Simulation summary

Task: estimate the r2SCAN-D4/SMD//B3LYP-D4 result for hydrolysis of the Si–O bond in the SiO2 cluster model SiF3-OSiH3 by H2O in aqueous solution (no added explicit water, 1 mol L⁻¹ etchant, associative reaction path) (remark: this method missed its lab check).
Answer: ΔG‡ at 25 °C (maximum rise in G from the reactants or any prior minimum) 103.1 kJ mol⁻¹ and lg(k/s⁻¹) per bond from Eyring theory in pure H2O at 25 °C -5.3

Q: What does r2SCAN+rVV10 give for EtSH adsorbed on α-cristobalite SiO2(101) with 4.9 NH2 per nm² (coverage 0.61 per nm², intact) (remark: the surface is metastable, as it has a lower form)?
A: The surface distortion energy is 0.04 eV, the molecular deformation energy on adsorption is 0.00 eV, the interaction energy between the deformed adsorbate and the deformed surface is -0.59 eV and the adsorption energy contribution from nonlocal vdW correlation is -0.24 eV.

Q: What does BEEF-vdW on rescaled rev-vdW-DF2 geometries give for an interstitial N atom in the subsurface layers of the Al/Ni-terminated NiAl(110) slab (5.7 N/nm² adlayer (4 per cell), weakest-bound atom placed in its most stable position at most 2.15 Å beneath the surface, all others adsorbed) (remark: the same calculation in rev-vdW-DF2 missed its lab check on pure metals)?
A: The energy relative to the adsorbed state N* is 0.61 eV.

Q: What does HSE06 on r2SCAN+rVV10 geometries give for polar orthorhombic (Pca21) Hf0.5Zr0.5O2 with N on 3.12% of the anion sites and F on 3.12% of the anion sites (stress-free, one quasi-random Hf16Zr16O60N2F2 cell, uniform polarization reversal through the tetragonal structure) (remark: not checked against measurements)?
A: The polarization switching barrier is 64.0 meV per formula unit.